DFT results

* Mg6Si2N (space group Fm-3m), Co substitutional on Mg (Co_Mg), 1 out of 48: hybrid DFT (HSE06) mean density of states in a window of roughly ±0.4 eV centred on EF 0.308 states/eV per atom, spin polarization around the Fermi energy -0.82 %, total spin magnetic moment of the cell 1.955 μ_B, maximum site-projected spin moment 1.852 μ_B
* Co2Au10In3Sn (space group Cm): hybrid DFT (HSE06) (remark: doubtful: it includes the strain energy of another functional's geometry) heat of formation -0.11 eV/atom
* BaCaZnBi2 (space group Cmc21), Sn substitutional on Bi (Sn_Bi) (8-fold site), 1 out of 12: r²SCAN+SOC (remark: doubtful: it includes the strain energy of another functional's geometry) ΔE_sub 0.56 eV
* BeTl2SiTe4 (space group I-42m): MS0 electron band mass 0.39 m0
* PdNiSb (110) surface (space group F-43m), 8.3 Å thick: TM E_vac − EF 4.78 eV
* thortveitite-type Sc2Ge2O7 (110) surface (space group C2/m), 15.4 Å thick: DFT (r2SCAN) EA 2.88 eV
* Hf2MnRh (110) surface (space group P4/mmm), 6.7 Å thick: hybrid DFT (HSE06) net magnetization 0.53 μB per atom
* ordered Ca4As2.5P0.5 (space group I-4): DFT (LDA) mean density of states in a window of roughly ±0.4 eV centred on EF 0.666 states/eV per atom
* Mn6Ge2P (space group P-62m), (10-10) surface, 21.9 Å film: DFT (LDA) (remark: doubtful: the result may owe much to the strain of another method's geometry) mean density of states in a window of roughly ±0.2 eV centred on EF 0.886 states/eV per atom, spin polarization around the Fermi energy -33.74 %, maximum site-projected spin moment 3.500 μ_B
* Sc2Co6B (space group Fm-3m), neutral Sc vacancy, 36-atom cell: r²SCAN+rVV10 mean density of states in a window of roughly ±0.4 eV centred on EF 0.708 states/eV per atom, spin polarization around the Fermi energy -75.37 %, total spin magnetic moment of the cell 21.89 μ_B, maximum site-projected spin moment 1.294 μ_B
* Ba2Sr8Mg (110) surface (space group C2/m), 6.1 Å thick: hybrid DFT (HSE06) (remark: doubtful: it includes the strain energy of another functional's geometry) surface energy σ 0.38 J m⁻²
* InAl2NP2 (space group Imm2), (100) surface, 9.4 Å film: hybrid DFT (HSE06) ionization potential 5.99 eV
* MgMn2P2O8F2 (space group P-1), neutral vacancy on the Mn sublattice (V_Mn) (site 1 of 2), 30-atom supercell: DFT (LDA) total spin magnetic moment of the cell 3 μ_B, maximum site-projected spin moment 2.868 μ_B
* PbZn3SSe3 (space group Pmm2): PET-OMAD-S (machine-learned potential) average volume per atom 24.6 Å³ per atom
* Li2NiCuO4 (space group P2/m): r²SCAN+rVV10 mean density of states in a window of roughly ±0.4 eV centred on EF 0.160 states/eV per atom
* Sc6PtSe2 (space group P-62m), neutral Se self-interstitial (Se_i), 27-atom host supercell, chemical potentials taken from the elemental phases: optB88-vdW (remark: doubtful: it includes the strain energy of another functional's geometry) formation enthalpy 0.00 eV
* Ti3Co2 (space group P4/mmm), Fe substitutional on Co (Fe_Co) (13-fold site), 1 out of 16: DFT (r2SCAN) (remark: doubtful) ΔE_sub 0.39 eV
* MnCo7 (space group P4/mmm): DFT (PBEsol) length of lattice vector a 3.459 Å, c lattice constant 6.912 Å
* ZrS2 (space group R-3m), 2D sheet, 5 ML: optB86b-vdW calculated lowest direct bandgap 1.608 eV
* TiIn (001) surface (space group Pmma), 10.2 Å thick: HSEsol (remark: doubtful: it includes the strain energy of another functional's geometry) surface energy σ 1.41 J m⁻²
* NiAuCu2Zn4 (space group R-3m), neutral vacancy on the Au sublattice (V_Au), 32-atom supercell: DFT (LDA) mean density of states in a window of roughly ±0.4 eV centred on EF 0.311 states/eV per atom
* Rh2CoAl (space group P3m1): DFT (PBEsol) (remark: without LO-TO splitting) highest phonon wavenumber at q = 0 (without LO–TO splitting) 362 cm-1
* V5Se4 (space group I4/m): DFT (PBEsol) mean density of states in a window of roughly ±0.2 eV centred on EF 0.699 states/eV per atom
* chalcopyrite ZnSiP2 (space group I-42d), Sb substituting for Zn, 1 in 10: DFT (r2SCAN) (remark: doubtful) total spin magnetic moment of the cell 0.408 μ_B, maximum site-projected spin moment 0.062 μ_B